First-principles data

With DFT (r2SCAN), we obtain for BaTiOF4 (space group Pbcm) (at 300 K) a κ-weighted median phonon group velocity for transport along the most conductive direction of 1.9 km/s and a median phonon scattering time for heat-carrying modes in the direction of best heat conduction of 1.0 ps.
With DFT (r2SCAN), we obtain for Ca$_{2}$V$_{2}$O$_{7}$ (calcium pyrovanadate) (space group C2/m) (calculated at 300 K) a κ$_{lat}$ (a axis) of 4.2 W/m-K, a κ$_{L}$,b of 3.3 W/m-K and a c-axis phonon thermal conductivity k$_{ph}$ of 3.7 W/m-K.
With DFT (r2SCAN), we obtain for Ni$_{2}$CaAs$_{2}$ (space group I4/mmm) an energy below which phonons contribute half of the electrical resistivity at 77 K of 7.8 meV.
With DFT (r2SCAN), we obtain for BeZnS$_{2}$ (space group P$\bar{4}$m2) (remark: signs depend on the cell's orientation) an electronic part of the linear electro-optic coefficient r$_{51}$ of 0.73 pm/V and an electronic part of the linear electro-optic coefficient r$_{13}$ of 0.75 pm/V.
With DFT (r2SCAN), we obtain for Cu$_{2}$Mg$_{2}$Ba$_{3}$P$_{4}$ (space group P$\bar{3}$m1) (calculated at 300 K) a phonon frequency at 50% of cumulative κ$_{lat}$ (grain size 100 nm) of 76 cm-1 and a phonon frequency at 90% of cumulative κ$_{lat}$ (grain size 100 nm) of 211 cm-1.
Calculations on Gd$_{2}$GeO$_{5}$ (space group P2$_{1}$/c) with DFT (r2SCAN) yield an rms atomic displacement of gadolinium per Cartesian direction at 298 K of 0.070 angstrom, an rms atomic displacement of germanium per Cartesian direction at 298 K of 0.066 angstrom and an rms atomic displacement of oxygen per Cartesian direction at 298 K of 0.090 angstrom.
With r²SCAN+rVV10 and r²SCAN, we obtain for In$_{2}$TeSe (space group P$\bar{6}$m2) (remark: signs depend on the cell's orientation) a piezoelectric strain coefficient d$_{22}$ of 0.4 pC/N.
With hybrid DFT (HSE06), we obtain for BaGeB$_{2}$S$_{6}$ (space group P1) a high-frequency dielectric constant of 5.48, a refractive index (RI) of 2.34, a birefringence of 0.107, a sub-bandgap reflectance of 0.161 and an electronic polarisability of 28.4 Å³ per formula unit.